Calculated properties

| Crystal | Case | Functional | Remark | Result |
|---|---|---|---|---|
| shorted FeCAP made of (111)-oriented Pca21 HfO2 and (0001)-oriented, molybdenum-terminated MoN electrodes | sharp-interface monodomain model, 6 cation planes, MoN (NiAs prototype) strained to the film's in-plane cell, cubic fluorite reference for P | r2SCAN+rVV10 | not checked against measurements; the electrode is strained by up to 5.9% | polarization along the film normal for the mid-film structure at zero electric field, with respect to cubic fluorite 31.4 μC cm⁻²; electric displacement field at the center of the film 31.1 μC cm⁻²; out-of-plane strain at the film center relative to bulk with the same in-plane lattice parameters 0.0 % |
| SrRuO3/t-BaTiO3 (P4mm)/SrRuO3 (001) junction with RuO2-terminated electrodes at zero bias (short circuit) | BaO-terminated film of 17 cation planes, cubic perovskite SrRuO3 electrodes coherently strained to the film, sharp interfaces, monodomain | r2SCAN+rVV10 | not checked against measurements | Pz(E = 0) of the mid-film structure 21.2 μC cm⁻²; out-of-plane strain at the film center relative to bulk with the same in-plane lattice parameters -1.0 %; bulk ⟨Δz⟩ (mean out-of-plane polar cation–anion offset) 0.14 angstrom |
| shorted capacitor of wurtzite Al0.67Sc0.33N (0001) on Pt(111) and under Al(111) | 8 cation planes thick, ordered alloy with zigzag chains of the rarer cation, fcc Pt and fcc Al strained to fit the film, abrupt single-domain model, polarized away from the top interface | r2SCAN+rVV10 | not checked against measurements; an electrode reconstructed | out-of-plane polarization Pz of the film's central structure, evaluated at zero field with the nonpolar layered hexagonal phase as the reference 113.0 μC cm⁻²; electric displacement field at the center of the film 116.4 μC cm⁻²; out-of-plane strain at the film center relative to bulk with the same in-plane lattice parameters 0.7 % |
| shorted metal-ferroelectric-metal structure of Pca2_1 Hf0.5Zr0.5O2(001) with Re(0001) as top and bottom electrodes | abrupt monodomain MFM stack, ordered alloy of 8 cation layers, hcp Re strained to the ferroelectric's lattice, P with respect to cubic fluorite | r2SCAN+rVV10 | not checked against measurements; the electrode is strained by up to 5.5% | polarization along the film normal for the mid-film structure at zero electric field, with respect to cubic fluorite 61.5 μC cm⁻²; electric displacement field at the center of the film 63.1 μC cm⁻²; out-of-plane strain at the film center relative to bulk with the same in-plane lattice parameters -0.4 % |
| a shorted capacitor of wurtzite AlN (0001) between Pt(111) electrodes | 10 cation planes thick, fcc Pt strained to fit the film, abrupt single-domain model | r2SCAN+rVV10 | not checked against measurements; an electrode reconstructed | out-of-plane polarization Pz of the film's central structure, evaluated at zero field with the nonpolar layered hexagonal phase as the reference 135.0 μC cm⁻²; electric displacement field at the center of the film 135.1 μC cm⁻²; out-of-plane strain at the film center relative to bulk with the same in-plane lattice parameters -0.1 % |
| a shorted capacitor of polar (Pca21) Hf0.5Zr0.5O2 (001) between W(110) electrodes | 8 cation planes thick, ordered alloy, bcc W strained to fit the film, abrupt single-domain model, polarization counted from cubic fluorite, with Al in place of all the outermost cations and 1/2 O removed for each outermost cation at its top interface, polarized away from the top interface | r2SCAN+rVV10 | not checked against measurements | polarization along the film normal for the mid-film structure at zero electric field, with respect to cubic fluorite 50.8 μC cm⁻²; electric displacement field at the center of the film 49.7 μC cm⁻²; out-of-plane strain at the film center relative to bulk with the same in-plane lattice parameters 0.0 %; bulk ⟨Δz⟩ (mean out-of-plane polar cation–anion offset) 0.29 angstrom |
| shorted parallel-plate capacitor made of (0001)-oriented WZ Al0.75Sc0.25N and (111)-oriented, tantalum-terminated TaC electrodes | 8 cation layers, ordered alloy whose minority cations form zigzag chains, rocksalt TaC pseudomorphic to the film, single ferroelectric domain, abrupt junctions | r2SCAN+rVV10 | not checked against measurements | out-of-plane polarization Pz of the film's central structure, evaluated at zero field with the nonpolar layered hexagonal phase as the reference 113.1 μC cm⁻²; electric displacement field at the center of the film 110.6 μC cm⁻²; out-of-plane strain at the film center relative to bulk with the same in-plane lattice parameters -0.6 %; bulk ⟨Δz⟩ (mean out-of-plane polar cation–anion offset) 0.55 angstrom |
| shorted parallel-plate capacitor made of (0001)-oriented WZ Ga0.67Sc0.33N and (111)-oriented, tantalum-terminated TaN electrodes | monodomain ordered-alloy slab of 8 cation planes, minority cations forming zigzag chains, NaCl-structure TaN strained to be commensurate with the slab | r2SCAN+rVV10 | not checked against measurements; the electrode is strained by up to 6.5%; an interface reacted | out-of-plane polarization Pz of the film's central structure, evaluated at zero field with the nonpolar layered hexagonal phase as the reference 112.2 μC cm⁻²; electric displacement field at the center of the film 110.0 μC cm⁻²; out-of-plane strain at the film center relative to bulk with the same in-plane lattice parameters 0.3 % |
| Pd(111)/wz-GaN(0001)/Pd(111) heterostructure under short-circuit conditions | 8 cation layers thick, fcc Pd strained to match the film, abrupt interfaces, single domain | r2SCAN+rVV10 | not checked against measurements | out-of-plane polarization Pz of the film's central structure, evaluated at zero field with the nonpolar layered hexagonal phase as the reference 133.3 μC cm⁻²; electric displacement field at the center of the film 132.7 μC cm⁻²; out-of-plane strain at the film center relative to bulk with the same in-plane lattice parameters -0.1 %; bulk ⟨Δz⟩ (mean out-of-plane polar cation–anion offset) 0.64 angstrom |
| shorted FeCAP made of (001)-oriented Pca21 Hf0.5Zr0.5O2 and (111)-oriented, zirconium-terminated ZrN electrodes | 8 cation layers, ordered alloy, rock-salt ZrN strained to match the film, abrupt interfaces, single domain, polarization referenced to cubic fluorite | r2SCAN+rVV10 | not checked against measurements; the electrode is strained by up to 6.7%; a band edge is near the Fermi level in r2SCAN+rVV10, so carriers may spill into the film | polarization along the film normal for the mid-film structure at zero electric field, with respect to cubic fluorite 46.7 μC cm⁻²; electric displacement field at the center of the film 44.9 μC cm⁻² |
| shorted parallel-plate capacitor made of (0001)-oriented WZ AlN and (001)-oriented, nickel-terminated NiAl electrodes | ferroelectric: 8 cation layers, single domain, electrodes: CsCl-type NiAl strained to the ferroelectric, interfaces: abrupt | r2SCAN+rVV10 | not checked against measurements; the electrode is strained by up to 6.0% | out-of-plane polarization Pz of the film's central structure, evaluated at zero field with the nonpolar layered hexagonal phase as the reference 133.6 μC cm⁻²; electric displacement field at the center of the film 132.2 μC cm⁻²; out-of-plane strain at the film center relative to bulk with the same in-plane lattice parameters -0.1 % |
| shorted metal-ferroelectric-metal structure of Pca2_1 ZrO2(001) with W(110) as top and bottom electrodes | 4 cation layers thick, bcc W strained to match the film, single domain with abrupt interfaces, polarization relative to cubic fluorite | r2SCAN+rVV10 | not checked against measurements; rough, as the film has no bulk-like middle | polarization along the film normal for the mid-film structure at zero electric field, with respect to cubic fluorite 58.8 μC cm⁻²; out-of-plane strain at the film center relative to bulk with the same in-plane lattice parameters -1.0 % |